Calculated properties

Task: estimate the SevenNet-l3i5 (machine-learned potential) result for CrAu4Mg3 (I4/mmm) (remark: not the ground state; doubtful: it relaxed to a cell whose proportions differ from the given one's by over 8%).
Answer: E_form -0.40 eV per atom

Q: What does PBEsol give for Ta12CoRh3 (Fm-3)?
A: The E_form is -0.26 eV per atom.

Q: What does r2SCAN give for Co2NiCu2 (C2/m) (remark: doubtful: it includes the strain energy of another functional's geometry)?
A: The E_form is 0.10 eV per atom.

Q: What does PET-OMAD-S (machine-learned potential) give for Au2C3S3 (P-1)?
A: The E_form is 0.13 eV per atom.